Within r2SCAN, tetragonal Sn₂Pt₉Ge (P4/mmm) is found to have a unscreened plasma energy of free electrons of 2.38 eV, a least unscreened plasma energy over polarisations of 2.33 eV, a lowest plasmon of 22.67 eV, a sunlight absorbed by an opaque piece of 43 %, a daylight through a 10 nm film of 9 % and a width of hyperbolic range of 0.00 eV.
hexagonal Zn₂Pd₃Ca (P6/mmm) was studied in r2SCAN, where its unscreened plasma energy of free electrons equals 5.54 eV, its least unscreened plasma energy over polarisations equals 3.76 eV, its lowest plasmon equals 7.68 eV, its plasmonic quality −ε1/ε2 at 633 nm equals 0.28, its sunlight absorbed by an opaque piece equals 35 % and its daylight through a 10 nm film equals 24 %.
Within r2SCAN, tetragonal Co₂UGe₂ (I4/mmm) is found to have a unscreened plasma energy of free electrons of 3.99 eV, a least unscreened plasma energy over polarisations of 3.71 eV, a lowest plasmon of 16.76 eV, a sunlight absorbed by an opaque piece of 50 %, a daylight through a 10 nm film of 30 % and a width of hyperbolic range of 0.00 eV.
orthorhombic IrRh₃ (Cmmm) was studied in r2SCAN, where its unscreened plasma energy of free electrons equals 9.61 eV, its least unscreened plasma energy over polarisations equals 9.53 eV, its lowest plasmon equals 9.07 eV, its plasmonic quality −ε1/ε2 at 633 nm equals 0.96, its sunlight absorbed by an opaque piece equals 17 % and its daylight through a 10 nm film equals 9 %.
Within r2SCAN, tetragonal AuY₂O₄ (I4/mmm) is found to have a unscreened plasma energy of free electrons of 4.07 eV, a least unscreened plasma energy over polarisations of 0.01 eV, a lowest plasmon of 2.10 eV, an interband onset of 3.26 eV, a width of clear window above plasmon of 1.16 eV and a sunlight absorbed by an opaque piece of 55 %.
Within r2SCAN, monoclinic Sn₄CuSr (P2₁/m) is found to have a unscreened plasma energy of free electrons of 4.81 eV, a least unscreened plasma energy over polarisations of 2.98 eV, a lowest plasmon of 12.93 eV, a plasmonic quality −ε1/ε2 at 633 nm of 0.52, a sunlight absorbed by an opaque piece of 30 % and a daylight through a 10 nm film of 17 %.
tetragonal InAu₂Sc (P4/mmm) was studied in r2SCAN, where its unscreened plasma energy of free electrons equals 5.59 eV, its least unscreened plasma energy over polarisations equals 5.14 eV, its lowest plasmon equals 11.79 eV, its plasmonic quality −ε1/ε2 at 633 nm equals 0.49, its sunlight absorbed by an opaque piece equals 34 % and its daylight through a 10 nm film equals 29 %.
Within r2SCAN, rhombohedral AlCuNiCa (R3m) is found to have a unscreened plasma energy of free electrons of 5.94 eV, a least unscreened plasma energy over polarisations of 3.55 eV, a lowest plasmon of 11.92 eV, a plasmonic quality −ε1/ε2 at 633 nm of 0.50, a sunlight absorbed by an opaque piece of 35 % and a daylight through a 10 nm film of 40 %.
Within r2SCAN, Sr4PtCu3 (Pmm2) is found to have a unscreened plasma energy of free electrons of 3.56 eV, a least unscreened plasma energy over polarisations of 2.38 eV, a lowest plasmon of 6.53 eV, a plasmonic quality −ε1/ε2 at 633 nm of 0.40, a sunlight absorbed by an opaque piece of 45 % and a daylight through a 10 nm film of 41 %.
Within r2SCAN, tetragonal Ti₄SiB (P4/mcc) is found to have a unscreened plasma energy of free electrons of 3.48 eV, a least unscreened plasma energy over polarisations of 2.86 eV, a lowest plasmon of 18.57 eV, a sunlight absorbed by an opaque piece of 45 %, a daylight through a 10 nm film of 24 % and a width of hyperbolic range of 0.00 eV.
MnNiGa2 (P4/mmm) was studied in r2SCAN, where its unscreened plasma energy of free electrons equals 5.75 eV, its least unscreened plasma energy over polarisations equals 5.26 eV, its lowest plasmon equals 16.59 eV, its sunlight absorbed by an opaque piece equals 43 %, its daylight through a 10 nm film equals 28 % and its width of hyperbolic range equals 0.00 eV.
Within r2SCAN, cubic Sn₂Ca₆ON (Fm3̄m) is found to have a unscreened plasma energy of free electrons of 2.89 eV, a lowest plasmon of 10.59 eV, a sunlight absorbed by an opaque piece of 70 %, a daylight through a 10 nm film of 58 % and a mean interband ε2 from 800 to 2500 nm of 2.3.
Within r2SCAN, tetragonal Sn₂Pt₄La (I4/mcm) is found to have a unscreened plasma energy of free electrons of 3.93 eV, a least unscreened plasma energy over polarisations of 3.63 eV, a lowest plasmon of 11.47 eV, a sunlight absorbed by an opaque piece of 47 %, a daylight through a 10 nm film of 22 % and a width of hyperbolic range of 0.00 eV.
Within r2SCAN, Au4InSb (Cm) is found to have a unscreened plasma energy of free electrons of 5.65 eV, a least unscreened plasma energy over polarisations of 3.20 eV, a lowest plasmon of 10.49 eV, a plasmonic quality −ε1/ε2 at 633 nm of 0.68, a sunlight absorbed by an opaque piece of 29 % and a daylight through a 10 nm film of 21 %.
Within r2SCAN, tetragonal Ga₆ZrSc (P4/mmm) is found to have a unscreened plasma energy of free electrons of 5.98 eV, a least unscreened plasma energy over polarisations of 5.82 eV, a lowest plasmon of 14.90 eV, a plasmonic quality −ε1/ε2 at 633 nm of 0.04, a sunlight absorbed by an opaque piece of 32 % and a daylight through a 10 nm film of 15 %.
Ta3Ru (Immm) was studied in r2SCAN, where its unscreened plasma energy of free electrons equals 5.30 eV, its least unscreened plasma energy over polarisations equals 4.71 eV, its lowest plasmon equals 15.98 eV, its plasmonic quality −ε1/ε2 at 633 nm equals 0.02, its sunlight absorbed by an opaque piece equals 36 % and its daylight through a 10 nm film equals 14 %.
Within r2SCAN, tetragonal Zn₅IrRh₄ (P4/mmm) is found to have a unscreened plasma energy of free electrons of 7.12 eV, a least unscreened plasma energy over polarisations of 6.67 eV, a lowest plasmon of 19.39 eV, a plasmonic quality −ε1/ε2 at 633 nm of 0.15, a sunlight absorbed by an opaque piece of 34 % and a daylight through a 10 nm film of 35 %.
orthorhombic CrMo₃B₄ (Amm2) was studied in r2SCAN, where its unscreened plasma energy of free electrons equals 4.36 eV, its least unscreened plasma energy over polarisations equals 4.14 eV, its plasmonic quality −ε1/ε2 at 633 nm equals 0.14, its sunlight absorbed by an opaque piece equals 38 %, its daylight through a 10 nm film equals 21 % and its width of hyperbolic range equals 0.00 eV.
cubic BiNd (Fm3̄m) was studied in r2SCAN+rVV10, where its unscreened plasma energy of free electrons equals 2.29 eV, its lowest plasmon equals 12.51 eV, its sunlight absorbed by an opaque piece equals 58 %, its daylight through a 10 nm film equals 33 % and its mean interband ε2 from 800 to 2500 nm equals 13.
tetragonal Cu₄PtY₅ (P4/mmm) was studied in r2SCAN, where its unscreened plasma energy of free electrons equals 4.83 eV, its least unscreened plasma energy over polarisations equals 4.03 eV, its lowest plasmon equals 12.08 eV, its plasmonic quality −ε1/ε2 at 633 nm equals 0.59, its sunlight absorbed by an opaque piece equals 39 % and its daylight through a 10 nm film equals 51 %.
Ca3Mg2Ni7 (R-3m) was studied in r2SCAN, where its unscreened plasma energy of free electrons equals 2.66 eV, its least unscreened plasma energy over polarisations equals 2.33 eV, its lowest plasmon equals 10.38 eV, its plasmonic quality −ε1/ε2 at 633 nm equals 0.42, its sunlight absorbed by an opaque piece equals 38 % and its daylight through a 10 nm film equals 31 %.
Within r2SCAN, tetragonal Ga₂ZnAuLa (I4̄m2) is found to have a unscreened plasma energy of free electrons of 5.53 eV, a least unscreened plasma energy over polarisations of 5.25 eV, a lowest plasmon of 13.18 eV, a sunlight absorbed by an opaque piece of 41 %, a daylight through a 10 nm film of 25 % and a width of hyperbolic range of 0.00 eV.
Within r2SCAN, Hf3Ni2Ge3 (Cmcm) is found to have a unscreened plasma energy of free electrons of 3.26 eV, a least unscreened plasma energy over polarisations of 2.92 eV, a lowest plasmon of 18.82 eV, a sunlight absorbed by an opaque piece of 49 %, a daylight through a 10 nm film of 27 % and a width of hyperbolic range of 0.00 eV.
monoclinic Al₈Pd₂La (C2/m) was studied in r2SCAN, where its unscreened plasma energy of free electrons equals 4.08 eV, its least unscreened plasma energy over polarisations equals 3.75 eV, its lowest plasmon equals 14.97 eV, its plasmonic quality −ε1/ε2 at 633 nm equals 0.12, its sunlight absorbed by an opaque piece equals 38 % and its daylight through a 10 nm film equals 18 %.
Within r2SCAN, cubic CdRhDy₄ (F4̄3m) is found to have a unscreened plasma energy of free electrons of 1.61 eV, a lowest plasmon of 12.27 eV, a sunlight absorbed by an opaque piece of 42 %, a daylight through a 10 nm film of 21 % and a mean interband ε2 from 800 to 2500 nm of 40.
Within r2SCAN, tetragonal CuPtPdTa (I4̄m2) is found to have a unscreened plasma energy of free electrons of 2.52 eV, a least unscreened plasma energy over polarisations of 2.03 eV, a lowest plasmon of 13.89 eV, a sunlight absorbed by an opaque piece of 47 %, a daylight through a 10 nm film of 18 % and a width of hyperbolic range of 0.00 eV.
tetragonal RhRu₃Ca₂Si₄ (P4̄m2) was studied in r2SCAN, where its unscreened plasma energy of free electrons equals 3.17 eV, its least unscreened plasma energy over polarisations equals 3.02 eV, its lowest plasmon equals 18.29 eV, its sunlight absorbed by an opaque piece equals 49 %, its daylight through a 10 nm film equals 29 % and its width of hyperbolic range equals 0.00 eV.
Within r2SCAN, tetragonal Al₃ZnPt₄Sr₂ (P4̄m2) is found to have a unscreened plasma energy of free electrons of 4.92 eV, a least unscreened plasma energy over polarisations of 3.59 eV, a lowest plasmon of 12.20 eV, a plasmonic quality −ε1/ε2 at 633 nm of 0.68, a sunlight absorbed by an opaque piece of 32 % and a daylight through a 10 nm film of 33 %.
Within r2SCAN, Zr2Se2S (Immm) is found to have a unscreened plasma energy of free electrons of 4.55 eV, a least unscreened plasma energy over polarisations of 3.42 eV, a lowest plasmon of 1.92 eV, a width of clear window above plasmon of 0.00 eV, a sunlight absorbed by an opaque piece of 53 % and a daylight through a 10 nm film of 53 %.
Sr2RuZn6 (P-3m1) was studied in r2SCAN, where its unscreened plasma energy of free electrons equals 3.30 eV, its least unscreened plasma energy over polarisations equals 3.23 eV, its lowest plasmon equals 11.38 eV, its plasmonic quality −ε1/ε2 at 633 nm equals 0.30, its sunlight absorbed by an opaque piece equals 36 % and its daylight through a 10 nm film equals 24 %.
Within r2SCAN, ScMgIrCu (F-43m) is found to have a unscreened plasma energy of free electrons of 5.50 eV, a lowest plasmon of 13.24 eV, a plasmonic quality −ε1/ε2 at 633 nm of 0.82, a sunlight absorbed by an opaque piece of 36 %, a daylight through a 10 nm film of 40 % and a mean interband ε2 from 800 to 2500 nm of 34.
Within r2SCAN, trigonal Zn₃Cu₂ (P3̄m1) is found to have a unscreened plasma energy of free electrons of 8.48 eV, a least unscreened plasma energy over polarisations of 8.18 eV, a lowest plasmon of 11.59 eV, a plasmonic quality −ε1/ε2 at 633 nm of 1.8, a sunlight absorbed by an opaque piece of 22 % and a daylight through a 10 nm film of 35 %.